Computed values

Bi2Ag2Ba in P4/nmm, species: O2 by r²SCAN => energy release (−ΔE) on reactive uptake of O2 6.66 eV per molecule, first-step gravimetric O2 capacity 0.7 %
delafossite CuLaO2, temperature: 300 by Boltzmann equation in PET-MAD, on a structure that the potential relaxed and DFT didn't => average phonon thermal conductivity at room temperature from Boltzmann transport with an ML potential 14.39 W/(m·K), MLIP-BTE lattice thermal conductivity κL in the best-conducting direction at room temperature 15.78 W/(m·K), smallest principal value of the MLIP-based BTE lattice thermal conductivity tensor at room temperature 13.7 W/(m·K), lattice thermal conductivity anisotropy ratio κ_max/κ_min at room temperature (BTE, machine-learned potential) 1.15, directionally averaged lattice thermal conductivity κL of the isotopically pure crystal at room temperature from the phonon BTE with an ML potential 14.44 W/(m·K), average fractional linewidth Γ/ω at room temperature from the phonon BTE with an ML potential 2.6 %